Compound, System, Theory, Shortest Cl-Ni contact [Å], Shortest Cl-Al contact [Å], Additional expansion perpendicular to the boundary plane vs. the clean boundary [Å]
Cl on the Ni site at the Σ3 (112)[1-10] symmetric tilt grain boundary of CsCl-type NiAl, GB solute coverage = 1.24 atoms nm⁻², DFT (r2SCAN), 2.20, 2.45, 0.08